Computed values

| crystal | system | theory | remark | result |
|---|---|---|---|---|
| MoO2Br2_ads + BH2_ads → MoO2Br_ads + BH2Br_ads over Mo(321) | - | optB88-vdW//rev-vdW-DF2 | this method puts whole depositions too far uphill | reaction energy (each species adsorbed separately) 0.88 eV |
| clean W(110) | reaction Hf(NMe2)4 → C8H23HfN4* + H* (by C-H scission; Hf(NMe2)4 = tetrakis(dimethylamido)hafnium) at a full inhibitor layer of methanesulfonic acid (bound by MeSO3H → CH3SO3* + ½ H2; 6.1 per nm²), 1.48 nm² periodic slab model | rev-vdW-DF2//r2SCAN+rVV10 | not checked against measurements; a product has no bond to the surface, and might desorb; includes a rearrangement of the surface; the inhibitors move aside, over an unknown barrier | reaction energy (from the separated reactants to the adsorbed products) -0.40 eV |
| pristine TiN(100) | reaction HBpin → C6H12BO2* + H* (by C-H scission, on the surface's metal atoms; HBpin = pinacolborane), 1.16 nm² periodic slab model | optB88-vdW//r2SCAN+rVV10 | not checked against measurements | reaction energy (from the separated reactants to the adsorbed products, with the surface annealed) -0.05 eV |
| the reaction CH3NH* → CH3N* + H* on Ir(111) | - | RPBE//rev-vdW-DF2 | not checked against measurements | reaction energy (each species adsorbed separately) -0.42 eV |